Crystal, System, Method, Remark, Result
SiCl2F* dissociation to SiCl2* + F* over the hexagonal MoSi2(10-11) surface with Si termination, -, harmonic transition-state theory on rev-vdW-DF2, this method missed its lab check on barriers, "log₁₀ of the forward rate constant kf (s⁻¹) at 200 °C 11.9; log₁₀ of the forward rate constant kf (s⁻¹) at 300 °C 12.0; log₁₀ of the forward rate constant kf (s⁻¹) at 400 °C 12.1; log10 of the site-normalized backward rate constant in s⁻¹ at unit coverages, 300 °C 9.9"
reaction Ru(tmm)(CO)3* → Ru(CH2C(CH)CH2)(CO)3* + H* on Ru(0001), tmm: trimethylenemethane, harmonic transition-state theory on rev-vdW-DF2, this method missed its lab check on barriers, log₁₀ of the forward rate constant kf (s⁻¹) at 200 °C 10.1; log₁₀ of the forward rate constant kf (s⁻¹) at 300 °C 10.5; log₁₀ of the forward rate constant kf (s⁻¹) at 400 °C 10.9; base-10 logarithm of the reactive sticking coefficient at 300 °C 0.0
CHCHCHCCHCO* + O* -> CCHCHCCHCO* + OH* on Ir (111), -, harmonic transition-state theory on optB88-vdW//rev-vdW-DF2, the same calculation in rev-vdW-DF2 missed its lab check on barriers, "log10 of the forward rate constant in site⁻¹ s⁻¹ at 200 °C and unit coverages -3.2; log10 of the forward rate constant in site⁻¹ s⁻¹ at 300 °C and unit coverages -0.2; log10 of the forward rate constant in site⁻¹ s⁻¹ at 400 °C and unit coverages 2.0; log10 of the site-normalized backward rate constant in s⁻¹ at unit coverages, 300 °C 1.4"
"CH3CH2CH2* → CH3CH2CH* + H* on C49 TiSi2(021) (Si-terminated, a < c < b setting)", -, harmonic transition-state theory on RPBE//rev-vdW-DF2, -, "log₁₀ of the forward rate constant kf (s⁻¹) at 200 °C 2.8; log₁₀ of the forward rate constant kf (s⁻¹) at 300 °C 4.5; log₁₀ of the forward rate constant kf (s⁻¹) at 400 °C 5.8; log10 of the site-normalized backward rate constant in s⁻¹ at unit coverages, 300 °C 8.7"
the reaction SiH3N(CH3)2* → SiH2N(CH3)2* + H* on Mo(110), -, harmonic transition-state theory on r2SCAN+rVV10//rev-vdW-DF2, the same calculation in rev-vdW-DF2 missed its lab check on barriers; it probably has a faster way to split, "log₁₀ of the forward rate constant kf (s⁻¹) at 200 °C 12.9; log₁₀ of the forward rate constant kf (s⁻¹) at 300 °C 12.9; log₁₀ of the forward rate constant kf (s⁻¹) at 400 °C 13.0; log10 of the site-normalized backward rate constant in s⁻¹ at unit coverages, 300 °C 9.8; base-10 logarithm of the reactive sticking coefficient at 300 °C 0.0"
dissociation of HCN* into CN* and H* on N-terminated ε-TaN(10-11), -, harmonic transition-state theory on RPBE//rev-vdW-DF2, -, "log₁₀ of the forward rate constant kf (s⁻¹) at 200 °C 3.4; log₁₀ of the forward rate constant kf (s⁻¹) at 300 °C 5.2; log₁₀ of the forward rate constant kf (s⁻¹) at 400 °C 6.4; log10 of the site-normalized backward rate constant in s⁻¹ at unit coverages, 300 °C 3.9; base-10 logarithm of the reactive sticking coefficient at 300 °C 0.0"
NH3* → NH2* + H* on Ru/Si-terminated RuSi(110) with the CsCl structure, -, harmonic transition-state theory on r2SCAN+rVV10//rev-vdW-DF2, the same calculation in rev-vdW-DF2 missed its lab check on barriers, "log₁₀ of the forward rate constant kf (s⁻¹) at 200 °C -2.8; log₁₀ of the forward rate constant kf (s⁻¹) at 300 °C -0.2; log₁₀ of the forward rate constant kf (s⁻¹) at 400 °C 1.7; log10 of the site-normalized backward rate constant in s⁻¹ at unit coverages, 300 °C 3.9; base-10 logarithm of the reactive sticking coefficient at 300 °C -6.6"
the reaction SiF3I* → SiF3* + I* on Si-terminated Mo3Si(110), -, harmonic transition-state theory on optB88-vdW//rev-vdW-DF2, the same calculation in rev-vdW-DF2 missed its lab check on barriers, "log₁₀ of the forward rate constant kf (s⁻¹) at 200 °C 10.5; log₁₀ of the forward rate constant kf (s⁻¹) at 300 °C 10.8; log₁₀ of the forward rate constant kf (s⁻¹) at 400 °C 11.0; log10 of the site-normalized backward rate constant in s⁻¹ at unit coverages, 300 °C 0.9; base-10 logarithm of the reactive sticking coefficient at 300 °C -1.0"